{"formula": "HCHO* → HCO* + H* on Ru(0001) precovered with 5.9 C2H5/nm²", "case": "lateral cell area: 1.02 nm²", "xc": "harmonic transition-state theory on r²SCAN+rVV10//rev-vdW-DF2", "remark": "the same calculation in rev-vdW-DF2 missed its lab check on clean surfaces' barriers; the layer rearranges into a higher form than its reference, and a lower one may exist; an adsorbed state may be short-lived", "log10 of the backward rate constant in s⁻¹ (300 °C, per site at unit coverages)": 7.6}